Simulation summary

[EAM (force field)] Fe7Ni [P-6m2], -1% uniaxial deformation along [0001]: E_strain = 0.328 meV per atom, stress along the uniaxial loading direction (positive for tension) = -0.796 GPa
[MACE-MPA-0 (machine-learned potential)] LaAlO3 [I4/mcm], +1.5% shear strain between [110] and [001]: E_strain = -0.246 meV per atom, shear stress σ_s = 1.481 GPa